With r²SCAN, we obtain for trigonal Li5MgZnAs3 (No. 156) a volume of 16.8 Å³/atom. With r²SCAN, we obtain for cubic Mg4B6O12S (No. 217) a volume of 9.8 Å³/atom. With r²SCAN, we obtain for cubic PbSi (No. 216) a volume of 29.9 Å³/atom. With r²SCAN, we obtain for tetragonal Al2GeAs (No. 115) a volume of 23.3 Å³/atom. Calculations on trigonal Mn2Co (No. 164) with r²SCAN yield a volume of 12.5 Å³/atom. With r²SCAN, we obtain for tetragonal Nb8V2Tc4O7 (No. 123) a volume of 13.1 Å³/atom. With r2SCAN+rVV10, we obtain for Sn2GeTe3 (Cmc21) a volume of 31.1 Å³/atom. With r2SCAN+U, we obtain for monoclinic Cs3NiO3 (No. 12) a volume of 23.1 Å³/atom. With r2SCANh, we obtain for monoclinic VWO4 (No. 13) a volume of 11.0 Å³/atom. With r²SCAN, we obtain for Mn2Fe3Ni3 (R-3m) a volume of 12.0 Å³/atom. Calculations on monoclinic Pt3SnO8 (No. 6) with r²SCAN yield a volume of 12.4 Å³/atom. With r²SCAN, we obtain for orthorhombic Cu2Au (No. 65) a volume of 13.6 Å³/atom. With r²SCAN, we obtain for ScW2N4 (Pnnm) a volume of 11.3 Å³/atom. With r²SCAN, we obtain for Sr2Ti5O12 (Amm2) a volume of 11.7 Å³/atom. Calculations on cubic LiBa2Bi (No. 225) with r2SCAN+rVV10 yield a volume of 38.5 Å³/atom. Calculations on orthorhombic TlNbSe3 (No. 19) with r2SCAN+rVV10 yield a volume of 25.6 Å³/atom. Calculations on trigonal RbErCdCl6 (No. 149) with r2SCAN+rVV10 yield a volume of 33.4 Å³/atom. Calculations on orthorhombic La13Bi11O24Se12 (No. 38) with HSE06 yield a volume of 19.5 Å³/atom. With r²SCAN, we obtain for tetragonal Pb2ZrTiO6 (No. 107) a volume of 13.6 Å³/atom. With r²SCAN, we obtain for rhombohedral Sr2Mg2Cu3Zn12 (No. 166) a volume of 16.5 Å³/atom. With r2SCAN+U, we obtain for monoclinic ScMo2O6 (No. 4) a volume of 11.6 Å³/atom. With r2SCAN+rVV10, we obtain for monoclinic ordered Zr0.75Ti0.25O2 (No. 14) a volume of 11.4 Å³/atom. With r2SCAN+U, we obtain for triclinic Rb2Ni3SbO8 (No. 2) a volume of 14.3 Å³/atom. Calculations on triclinic ordered ReSe0.5S1.5 (No. 2) with vdW-DF-cx yield a volume of 18.7 Å³/atom. With r2SCAN+rVV10, we obtain for monoclinic Li3Pb2Lu3Te8 (No. 10) a volume of 29.8 Å³/atom. Calculations on ZrNb3 (Fm-3m) with r²SCAN yield a volume of 19.0 Å³/atom. With r²SCAN, we obtain for orthorhombic Li2Pd2H3 (No. 65) a volume of 8.7 Å³/atom. With r2SCAN+U, we obtain for tetragonal MgVO2 (No. 123) a volume of 9.8 Å³/atom. With r²SCAN, we obtain for rhombohedral CoHf2NbS6 (No. 148) a volume of 18.9 Å³/atom. With r²SCAN, we obtain for monoclinic Y2Pt6Ge (No. 12) a volume of 18.0 Å³/atom. Calculations on monoclinic Ba2LaLuAl2O8 (No. 4) with r²SCAN yield a volume of 14.2 Å³/atom. With r2SCAN+rVV10, we obtain for Y2ZnAlSiAsO2 (R3m) a volume of 17.3 Å³/atom.